Calculated properties

Ga₂(BO₃)F₃ (space group #18) was studied in HSE06 hybrid DFT, where its calculated energy band gap equals 6.10 eV.

Rb₂CuInCl₆ (space group #9) (spin polarization neglected) was studied in HSEsol, where its calculated energy band gap equals 2.58 eV.

chalcopyrite CuInS2 (space group I-42d) was studied in DFT (PBE), where its calculated energy band gap equals 0.00 eV. In experiments on it, the band gap is 1.5 eV (chalcopyrite, 298 K).

Within DFT (PBE), Na3Ge (space group P63/mmc) is found to have a calculated energy band gap of 0.00 eV.

FeRu (space group Pm-3m) was studied in r2SCAN meta-GGA, where its calculated energy band gap equals 0.00 eV.

Fe2TaGa (space group Fm-3m) was studied in DFT (PBE), where its calculated energy band gap equals 0.00 eV.

K₂Fe₂O₅ (space group #12) was studied in r2SCAN meta-GGA, where its calculated energy band gap equals 1.22 eV.

EuB2O3F2 (space group P31m) was studied in r2SCAN meta-GGA, where its calculated energy band gap equals 2.61 eV.